Crystal & Symmetry & Case & Functional & Remark & Result & expt. \\
\hline
Cu$_2$NiPbS$_4$ & I$\bar{4}$ & uniaxially strained by +1.6% along [001], zero transverse strain & PBEsol & - & ⟨d$_{NN}$⟩ 2.261 Å; min. S–1NN distance 2.179 Å; longest S–neighbour distance in the first coordination sphere 2.277 Å & - \\
HfSiSe$_4$ & P$\bar{4}$m2 & - & PBEsol & - & electronic DOS in a window of about ±0.2 eV centered on the Fermi energy 0.166 states/eV per atom & - \\
α-manganese arsenide & - & - & PBEsol & - & net magnetic moment μ 1.23 Bohr magnetons per atom & saturation moment per atom = 1.7 μB (NiAs type) \\
LaBiRu$_2$O$_6$ & R32 & pressurized to 7.5 GPa & revPBE & - & net magnetic moment μ 0.20 Bohr magnetons per atom & - \\
Na2V2O3S3 & R3m & - & SevenNet-l3i5 (machine-learned potential) & - & mean atomic volume 15.0 Å^3/atom & - \\
WMoS$_4$ & - & two-dimensional crystal, +1% in-plane uniaxial strain perpendicular to the shortest lattice vector & MS2 & - & conduction band minimum below the vacuum level 4.38 eV & - \\
Fe$_4$O$_3$F$_5$ & Amm2 & - & PBEsol & doubtful & electronic DOS in a window of about ±0.4 eV centered on the Fermi energy 0.388 states/eV per atom; near-E$_F$ spin polarization -7.36 % & - \\
MoRu$_{11}$ & R32 & uniaxial [1$\bar{1}$00] strain of -0.5% & PBE & - & cell length c 25.88 Å; crystal density 12.05 g/cc; ⟨d$_{NN}$⟩ 2.652 Å; min. Ru–1NN distance 2.643 Å; longest Ru–neighbour distance in the first coordination sphere 2.734 Å; average transverse strain 0.118 % & - \\
thallium tetrafluoroaluminate (TlAlF$_4$) & I4/mcm & - & PBEsol & - & E$_{form}$ -2.99 eV/atom & - \\
W4Ag & I4/mmm & - & PBE & - & mean atomic volume 16.5 Å^3/atom & - \\
germanium carbide (GeC) & P3m1 & - & GFN1-xTB (tight binding) & without LO-TO splitting & highest phonon wavenumber at q = 0 (without LO–TO splitting) 679 1/cm & - \\
NiCoIn & P6$_3$/mmc & using the NiAuIn cell parameters & PBE & - & ⟨d$_{NN}$⟩ 2.714 Å; average distance from the Co site to its 11 nearest neighbors 2.881 Å & - \\
TiWZn$_6$ & P4/mmm & - & PET-OMat-S (machine-learned potential) & - & E$_{form}$ -0.05 eV/atom & - \\
HfZr$_3$O$_8$ & C2/m & - & PBE & - & mean atomic volume 13.0 Å^3/atom & - \\
LiMg & P$\bar{6}$m2 & - & PBE & - & softest optical mode frequency at q = 0 (negative if unstable) 150.1 1/cm & - \\
Ba$_3$ZrHf$_2$O$_9$ & P4/mmm & (001) plane strained biaxially by +1% & PBEsol & doubtful & static dielectric constant 57.9 & - \\